DFT results

Formula & Symmetry & Method & Bulk modulus [GPa] \\
\hline
triclinic Y4Zr3O12 & No. 2 & r²SCAN+rVV10 & 172 \\
cubic ErZr3Ir2 & No. 227 & r2SCAN & 115 \\
ScGa & Cmcm & PBEsol & 83 \\
LaNiAl6 & P4/mmm & r2SCAN & 91 \\